When cadmium mercury tetrathiocyanate (I-4, No. 82) is calculated with DFT-r2SCAN, the cell volume per atom is 20.4 Å³/atom.

When GePtSe (R3, No. 146) is calculated with DFT-HSE06, the Eg (HSE06) is 1.11 eV.

We ran r²SCAN, of the electrons alone, at long wavelengths on Al3C2O2Sc (R-3m, No. 166) and found that its RI is 2.537 and its optical anisotropy Δn is 0.058.

We ran r²SCAN+U on FeNi2O6Sb (R-3, No. 148) and found that its cell volume per atom is 10.9 Å³/atom.